Computed values

Q: What does r²SCAN give for MoY6Sb2 in P-62m, No. 189?
A: The heat of formation is -0.6 eV/atom.

Task: estimate the r²SCAN result for the ordered Ba2.5Ca0.5Mg2 (101) surface in P4/mmm, No. 123 (12.6 Å thick).
Answer: surface formation energy 0.5 J m-2

Q: What does PBEsol give for the (11-20) surface of Mg2Cd3Te5 in R3m (9.2 Å film)?
A: The electron affinity is 3.7 eV.

Q: What does PBEsol give for the (100) surface of PtTe5 in P2/m (10.2 Å film)?
A: The surface formation energy is 0.3 J m-2.